Calculated properties

| Formula | Symmetry | Theory | Remark | Mixing energy relative to AlAs and AlP in the F-43m structure [meV atom⁻¹] |
|---|---|---|---|---|
| Al2 As1 P1 | P-4m2, no. 115 | PBE | doubtful: it includes the strain energy of another functional's geometry | 7.458 |